When AgMnF3 (C2/m) is calculated with r2SCAN+U (remark: the magnetic order is undecided), the magnetic moment is 0.0 μB per atom.
When KPbSb (P6_3mc) is calculated with HSE06, the magnetic moment is 0.0 μB per atom.
We ran r2SCAN on La2IrSi (Pmn21) and found that its magnetic moment is 0.0 μB per atom.
When YScSi3 (Cmcm) is calculated with r2SCAN, the magnetic moment is 0.0 μB per atom.
When PbCrS2Cl (Pnma) is calculated with PBE, the magnetic moment is 0.6 μB per atom.
When LaIrB (P213) is calculated with PBE, the magnetic moment is 0.0 μB per atom.
When vacancy-ordered double perovskite Cs2WCl6 is calculated with r2SCAN+U+rVV10, the magnetic moment is 0.0 μB per atom.
When Lu2Ru3B10 (P2/m) is calculated with PBE, the magnetic moment is 0.0 μB per atom.